formula & symmetry & case & method & result \\
\hline
Al2 S1 Te2 & Imm2 & - & DFT-PBEsol & formation energy -0.57 eV per atom \\
Cu1 O5 Zn4 & Immm & - & DFT-PBEsol & formation energy -1.15 eV per atom \\
As4 Be1 Cd1 Ge2 & I$\bar{4}$ & - & DFT-PBEsol & calculated band gap 0.31 eV \\
LiNbFeSn & F-43m & +1% biaxial strain in the (001) plane & DFT-HSE06 & volume 14.2 Å³ per atom \\